We ran HSE06 on ZrAgGa2 [P4/mmm] and found that its E_f is -0.4 eV per atom.
We ran vdW-DF-cx on MgTaAu2 [I4/mmm] and found that its E_f is -0.2 eV per atom.
When Mg3RuNi2In3 [P-62m] is calculated with optPBE-vdW, the E_f is -0.1 eV per atom.
We ran PBEsol on In2S2Te [I4_1md] and found that its E_f is -0.5 eV per atom.